Computed values

Formula  Symmetry  Case  Method  Remark  Result  measured
Al2Ir3Ta  No. 123  neutral vacant Ir site (13-fold site), 24-atom simulation cell  optB86b-vdW  -  density of electronic states g(E) within roughly 0.4 eV on either side of the Fermi level 0.350 states/eV per atom  -
BaLa2Pt  R-3m  -  PBEsol  without LO-TO splitting  highest Γ-point phonon frequency 122 cm^-1  -
OsThSi3  No. 107  Ge atom occupying a Si lattice site (5-fold site), x_Ge = 6.67%  PBEsol  -  density of electronic states g(E) within roughly 0.4 eV on either side of the Fermi level 0.386 states/eV per atom  -
Mo4WGe10  No. 69  (010) facet, 8.2 Å thick layer  LDA  -  work function φ 4.49 eV  -
CoTiGe  No. 157  Ru atom occupying a Ge lattice site (next to 3 Co and 6 Ti), sublattice concentration 1/9  MACE-MPA-0 (machine-learned potential)  doubtful  energy of substitution 1.72 eV  -
Sn2In2Cu  No. 15  neutral vacant Cu site, 30-atom simulation cell  PBEsol  -  density of electronic states g(E) within roughly 0.4 eV on either side of the Fermi level 0.441 states/eV per atom  -
In2KCsI4  No. 10  neutral K on the In site (site 2 of 2), 32-atom simulation cell, with respect to the elemental phases  r²SCAN+rVV10  -  E_form -2.53 eV  -
HgSb2  No. 164  Bi atom occupying a Sb lattice site, x_Bi = 16.7%  rev-vdW-DF2  -  density of electronic states g(E) within roughly 0.4 eV on either side of the Fermi level 0.358 states/eV per atom  -
Ni6PdCo5  No. 65  -  PBEsol  -  E_form 0.02 eV atom⁻¹  -
CuSeO4  C2/c  Nb substituting for Se, 1 in 6  PBEsol  -  energy of substitution -5.33 eV  -
PtSc  -  (110) film, ca. 14 Å thick, outermost platinum exchanged for iridium  HSE06  -  work function φ 3.89 eV  -
RuPdGa2  -  (110) film, about 9 Å thick, with Sn for the outermost Ga  HSE06  -  density of electronic states g(E) within roughly 0.2 eV on either side of the Fermi level 0.302 states/eV per atom  -
B2 VRu  Pm-3m  -  HSE12s  -  calculated energy gap 0.00 eV  band gap = 0 eV (CsCl type, a metal, no gap)
Co5Ba5O14  No. 164  -  PBEsol  -  G_VRH 51.34 GPa; E_VRH 134.2 GPa; elastic stiffness coefficient c11 190.8 GPa; elastic stiffness coefficient c12 75.82 GPa; elastic stiffness coefficient c13 72.41 GPa  -
NiRb2Cl5  No. 107  (100) facet, 7.0 Å thick layer  r2SCAN  -  maximum site-projected spin moment 0.850 μ_B  -
CsCl-type AlPd  -  Pb atom occupying an Al lattice site, sublattice concentration 1/16  mBEEF  -  density of electronic states g(E) within roughly 0.4 eV on either side of the Fermi level 0.322 states/eV per atom  -
RhKCs2F6  No. 225  (110) facet, 9.6 Å thick layer  HSE06  -  mean nearest-neighbor separation 2.240 Å; distance between the top and bottom atomic planes of the slab 8.979 Å; minimum interatomic distance 1.952 Å  -
SnCr3  No. 223  -  r2SCAN  -  atomic volume 13.5 Å³ per atom  -
WTaGe  No. 157  -  LDA  -  density of electronic states g(E) within roughly 0.4 eV on either side of the Fermi level 0.421 states/eV per atom  -
GaAl4BP6  Cm  -  PET-MAD-S 1.6+D3(BJ) (machine-learned potential)  -  atomic volume 18.7 Å³ per atom  -
Ga6Se5S  No. 156  neutral vacant Ga site (site 6 of 6), 36-atom simulation cell  r²SCAN+D3(BJ)  doubtful  net spin magnetization integrated over the cell 0.125 μ_B; maximum site-projected spin moment 0.008 μ_B  -
Ga4Pd3PtCa2  No. 21  Cd atom occupying a Ga lattice site (site 2 of 3), sublattice concentration 1/12  PBEsol  -  lattice constant a 5.768 Å; b-axis length 5.773 Å; unit cell dimension c 11.07 Å; average distance from the dopant site to its 4 nearest neighbors 2.700 Å; ΔV/V (per-atom volumes) 1.069 %  -
Al8Cu3Ag2  No. 65  In atom occupying an Ag lattice site, sublattice concentration 1/4  r²SCAN+D3(BJ)-ATM  -  density of electronic states g(E) within roughly 0.4 eV on either side of the Fermi level 0.261 states/eV per atom  -
CdAt3  No. 5  -  MS1  -  calculated max. energy gap near EF 1.695 eV; calculated HOMO-LUMO gap 1.695 eV  -